Simulation summary

CH3C(CH3)N adsorbed on Mo(111) by RPBE//rev-vdW-DF2 (remark: the same calculation in rev-vdW-DF2 missed its lab check) → formation energy E<sub>f</sub> with respect to gaseous CH<sub>4</sub>, NH<sub>3</sub> and H<sub>2</sub> 2.75 eV
thermal ALD of Ir on Ir(111) using sequential pulses of Ir(acac)3, O<sub>2</sub> and CH<sub>3</sub>OH, doses: 10 Pa for 2 s then 100 Pa for 10 s then 100 Pa for 10 s, with 5 s purges, acac: acetylacetonate by a mean-field microkinetic model on rev-vdW-DF2 (worse than guessing on published processes) (remark: this model missed its lab check; the model has no sink for the precursor's carbon, so any that stays limits growth; no sign that the precursor is stable; rests on which adsorbates are assumed to crowd each other; the precursor may go on decomposing, so the real window may end far lower; the film may be impure) → upper edge of the ALD window within the scanned range of 50 to 400 °C 275 °C
Al(CH<sub>2</sub>CHCH<sub>2</sub>)I adsorbed on CoAl(110) exposing both Al and Co atoms by rev-vdW-DF2 → adsorbate Al–C bond length 1.99 Å, d<sub>max</sub>(C-C) within the adsorbate 1.51 Å, adsorbate C–H bond length 1.17 Å, adsorbate Al–I bond length 2.81 Å
amorphous InGaZnO_x (In/Ga/Zn molar ratio 2/1/1), O atom (bonded to 2 In and 2 Zn; 3.17 Å from the defect) at an O vacancy holding one H (charge +1; as H on metal; the missing O was bonded to 2 In and 2 Zn; nearest metals Zn at 2.0 Å, In at 2.2 Å, In at 2.2 Å, Zn at 2.5 Å and Zn at 3.5 Å) by r²SCAN (remark: such values missed their lab check; a learned potential made the glass) → C_Q(¹⁷O) 1.23 MHz, quadrupolar asymmetry parameter η<sub>Q</sub> 0.84
layered hexagonal AlN with buckling suppressed by constraint, clamped to the wurtzite phase's (0001) plane at +1% biaxial strain by r²SCAN (remark: not checked against measurements) → lattice parameter a 3.138 Å, c-axis lattice parameter 4.352 Å
5-layer stack of WS2 in AbA CaC BcB CbC BcB stacking, sites lettered from the bottom, anions in capitals by HSE06 on r2SCAN+rVV10 geometries (remark: not checked against measurements) → valence band maximum at the Γ point with respect to the top-surface vacuum level -5.502 eV, share of the VBM partial charge density in layer 1 from the bottom 13 %, share of the VBM partial charge density in layer 2 from the bottom 38 %, share of the VBM partial charge density in layer 3 from the bottom 32 %, share of the VBM partial charge density in layer 4 from the bottom 14 %, share of the VBM partial charge density in layer 5 from the bottom 3 %
the reaction AlBr2I* → AlBr2* + I* on Al/Sc-terminated Al3Sc(111) by RPBE//rev-vdW-DF2 (remark: this method puts whole depositions too far uphill) → reaction energy at infinite separation of the adsorbed species -0.19 eV
amorphous Si<sub>3</sub>N<sub>4</sub> with surface densities of 4.3 NH<sub>2</sub> and 4.3 NH per nm², reaction [C2H3O2]* + WCl5 → Cl* + [C2H3O2]WCl4 at a full inhibitor layer of acetic acid (bound by AcOH + NH2* → C2H3O2* + NH3; 4.3 per nm²), 1.16 nm² cell, gas at 10 Pa by transition-state theory on HSE06-D3(BJ)//r2SCAN+rVV10 (remark: not checked against measurements; its edge-sharing tetrahedra may be unusually reactive; one patch of a glass that a learned potential made; the slab has a lower form; with estimated vibrations) → Arrhenius parameter E<sub>a</sub> for the rate constant from the adsorbed state at 400 °C 1.33 eV, log10 of the forward rate constant from the adsorbed state (s⁻¹) at 400 °C 3.2, base-10 logarithm of the reactive sticking coefficient, 400 °C -7.1
a Si dangling bond (backed by three Si) near the interface of Al2O3 on Si(001), 0.9 Å into the Si from interface 1, the upper (001) face of Si against Al2O3, total charge 0, reaction: Si-H + H2O → Si-OH + H2 by HSE (remark: one path at one site in one model; a route with other bond changes is lower; an end point may not be fully relaxed; more than one step, with one saddle converged; the path dips below its end; not checked against measurements) → reverse activation energy 0.91 eV
the reaction H2* + Cl* → HCl* + H* on W(110) by r2SCAN+rVV10//rev-vdW-DF2 (remark: not checked against measurements) → reaction energy at infinite separation of the adsorbed species 1.43 eV
bare Cu(111) surface, N atom (bonded to 2 H and C, and to Cu of the surface) of intact adsorbed MeNH2, coverage 1.14 per nm² by RPBE ΔSCF on r2SCAN+rVV10 geometries (remark: not checked against measurements) → core-level N 1s binding-energy shift (relative to N bonded to 2 H and C in gaseous MeNH2, after adding the adsorbate-free surface's work function) -0.58 eV
yttrium-doped wurtzite Al<sub>0.75</sub>Sc<sub>0.25</sub>N (8.33% of cation sites), (0001) film at -3% biaxial strain, one quasi-random Al32Sc12Y4N48 cell, uniform polarization reversal through the layered hexagonal structure by HSE06 on r2SCAN+rVV10 geometries (remark: not checked against measurements) → polarization reversal barrier 493.8 meV per formula unit
hydroxylated (001)-oriented monoclinic HfO<sub>2</sub> surface with 7.6 × 10¹⁴ bridging OH/cm², loss peak (mostly the bend of OH bonded to two Hf) in the infrared difference spectrum (after less before, reacting groups only, field normal to the surface, 20 cm-1 line width) of the step O-H* + HfCl4 → O-HfCl3* + HCl, 1.1 nm² cell by r2SCAN+rVV10 (remark: not checked against measurements; the product may have lower forms) → IR intensity loss per cell (equivalent single line of the same peak height) 2.9 km/mol
am-Al<sub>2</sub>O<sub>3</sub> with a surface OH concentration of 7.2 per nm², Si atom (bonded to 4 F, and to O of the surface) of intact adsorbed SiF4, coverage 0.90 per nm² by r2SCAN on r2SCAN+rVV10 geometries (remark: one small patch, and a learned potential made the glass; the surface is metastable, as it has a lower form; a bond of the surface opens) → Bader atomic charge q(Si) in the electronic ground state 3.28 e, QTAIM charge of Si in the presence of the core hole, including the hole's charge 3.56 e, extra electrons in the adsorbate's Bader volumes with the core hole relative to the ground state (overestimate of charge transfer) 0.24
rhombohedral ZnInGaO<sub>4</sub> (space group R3m), lithium incorporated on the zinc sublattice, ordered model, charge -1, no free-carrier scattering, 1e20 defects/cm³ by r2SCAN + T-matrix and Boltzmann transport (remark: this method missed its lab check on dopants that give free carriers; the defect's scattering is probably a little low; the real, disordered material conducts heat much less well) → ⟨τ<sub>ph</sub>-def⁻¹⟩ at 0.5 THz 0.0057 ns⁻¹, ⟨τ<sub>ph</sub>-def⁻¹⟩ at 1 THz 0.098 ns⁻¹, ⟨τ<sub>ph</sub>-def⁻¹⟩ at 1.5 THz 0.52 ns⁻¹, ⟨τ<sub>ph</sub>-def⁻¹⟩ at 2 THz 2.0 ns⁻¹, ⟨τ<sub>ph</sub>-def⁻¹⟩ at 3 THz 24 ns⁻¹, ⟨τ<sub>ph</sub>-def⁻¹⟩ at 4 THz 39 ns⁻¹
amorphous In-Ga-Zn oxide (In:Ga:Zn = 1:1:4), In atom (bonded to 5 O; 3.36 Å from the defect) at an O vacancy holding one H (charge -1; as H on metal; the missing O was bonded to 1 In and 3 Zn; nearest metals Ga at 1.5 Å, In at 1.8 Å, Zn at 2.5 Å, Zn at 2.6 Å and Zn at 3.3 Å) by r²SCAN (remark: not checked against measurements; a learned potential made the glass; metals trap two of the electrons, and in HSE06 such forms are almost never as stable as charge +1; without the cell's charged background, about 0.2 eV higher per unit of positive charge; with the core hole its sign may differ) → In 1s XPS binding energy shift (initial-state approximation) referenced to the mean of all In sites in the defect-free film 0.39 eV, initial-state In 1s core-level binding energy shift relative to the same atom in the defect-free structure 0.11 eV
amorphous TiO<sub>2</sub> film surface with an areal OH density of 4.1/nm², reaction [C4H10O3P]H* + HfCl4 → [C4H10O3P]HfCl3* + HCl at a full inhibitor layer of butylphosphonic acid (bound by BuPO3H2 + OH* → PC4H10O3* + H2O; 3.4 per nm²), less one molecule per cell,, 1.46 nm² cell by r2SCAN+rVV10 (remark: an unconfirmed saddle; one patch of a glass that a learned potential made; the reference layer relaxed to a lower form) → TS bond length of the reacting H–Cl pair 1.40 Å, TS bond length of the reacting Hf–O pair 2.19 Å, TS bond length of the reacting O–H pair 1.46 Å, TS bond length of the reacting Hf–Cl pair 2.71 Å
amorphous In-Zn mixed oxide with a molar In-to-Zn ratio of 2:1, O atom (bonded to 3 In; 2.75 Å from the defect) at interstitial H (charge +1; as a hydroxyl; nearest metals Zn at 2.3 Å, In at 2.6 Å, In at 2.7 Å, In at 2.8 Å and In at 2.8 Å) by r²SCAN (remark: not checked against measurements; a learned potential made the glass; without the cell's charged background, about 0.2 eV higher per unit of positive charge; with the core hole its sign may differ) → O 1s XPS binding energy shift (initial-state approximation) referenced to the mean of all O sites in the defect-free film -0.06 eV, initial-state O 1s core-level binding energy shift relative to the same atom in the defect-free structure 0.15 eV
Si<sub>0.5</sub>Ge<sub>0.5</sub>(100)(2×1) at 1 ML Cl coverage (one Cl on each dimer atom), reaction Cl* + SiH2Cl2 → H* + SiHCl3, 1.22 nm² cell, gas at 10 Pa by transition-state theory on HSE06-D3(BJ)//r2SCAN+rVV10 (remark: r2SCAN+rVV10 missed its lab check on sticking probabilities; one random arrangement of the alloy) → log10 of the net turnover frequency in s⁻¹ at 150 °C, neglecting competing reactions -12.8, log10 of the net turnover frequency in s⁻¹ at 250 °C, neglecting competing reactions -10.3, log10 of the net turnover frequency in s⁻¹ at 350 °C, neglecting competing reactions -8.7, log10 of the net turnover frequency in s⁻¹ at 450 °C, neglecting competing reactions -7.4
4H-SiC (space group P63mc), Al on Si's site next to interstitial O, 4H polytype, charge 0, spin 1/2, on the quasi-cubic site of Si, about Cs symmetry, nucleus: Si with 4 C at 1.82 to 1.88 Å, 1.82 Å from the atom with the most spin, mean of 2 alike by HSE → integrated spin magnetization in the atom's Voronoi volume 0.005 electrons, s-projected spin magnetization within the atom's PAW sphere -0.004 electrons, p contribution to the site's PAW-sphere spin magnetisation -0.011 electrons, d-orbital spin population in the atom's PAW sphere 0.011 electrons
the aqueous cleavage of the Si-O bond of Si(OSiH3)(OH)2-OSiH3 (a cluster model of SiO2) by H2O2 (keeping its O-O bond), 3 further explicit waters, etchant at 1 mol/L, associative path by LC-ωPBE-D3(BJ)/SMD//B3LYP-D4 (remark: this method missed its lab check; the change with temperature is unreliable) → log10 of the Eyring rate constant per bond (s⁻¹) at 80 °C and 1 M etchant -1.8
H-terminated Si(111) (one H per surface Si atom), etch step (*Si)GeH2(OH) → *Si(OH) + GeH2(g) (GeH2 leaving), 1.15 nm² cell by r2SCAN+rVV10 → change in outward dipole moment per cell after the reaction step and removal of any gaseous product, relative to the surface before the step 0.21 e Å
reaction of H<sub>2</sub>O<sub>2</sub> with SiBr(SiH<sub>3</sub>)<sub>3</sub> in water to give HBr and Si(OOH)(SiH<sub>3</sub>)<sub>3</sub>, undissociated molecules at 1 mol/L in pure water, no explicit solvent by ωB97M-V/SMD//B3LYP-D4 (remark: checked against only a few measurements) → ΔG at 25 °C 40.2 kJ/mol, E<sub>el</sub>(products) − E<sub>el</sub>(reactants) 45.4 kJ/mol
α-cristobalite SiO<sub>2</sub>(101) slab with single (Q3) silanols at a coverage of 4.9 nm⁻², C atom (in CH3AlCl; bonded to 3 H and Al) of the adsorbed product of the step O-H* + AlMe2Cl → O-AlMeCl* + CH4, coverage 0.61 per nm² by r2SCAN on r2SCAN+rVV10 geometries (remark: the product may have lower forms) → Bader atomic charge q(C) in the electronic ground state -0.73 e, QTAIM charge of C in the presence of the core hole, including the hole's charge -1.36 e, extra electrons in the adsorbate's Bader volumes with the core hole relative to the ground state (overestimate of charge transfer) 0.09